Formula	Space group	Method	Result
Y-Mg-Au-Al compound YMg2Au4Al	#166	r2SCAN meta-GGA	elastic shear modulus 35.4 GPa; E 94.4 GPa; Poisson ratio (ν) 0.33; density ρ 10.5 g/cm^3; inverse volume compressibility 91.6 GPa; AU 1.0
ScPtAl4	Cmcm	r2SCAN meta-GGA	first-neighbor distance r(Pt–Al) 2.45 angstrom; first-neighbor distance r(Al–Al) 2.70 angstrom; first-neighbor distance r(Sc–Al) 2.84 angstrom